First-principles data

According to rev-vdW-DF2, CHCHCHC(CH)CHC adsorbed on Ru(0001) precovered with 3.9 O per nm² (1.02 nm² cell) (remark: the layer rearranges into a higher form than its reference, and a lower one may exist) has a net Bader charge on the adsorbate of -1.09 e, a work function change on adsorption of -0.69 eV and a highest harmonic wavenumber of the adsorbate of 3060 cm-1.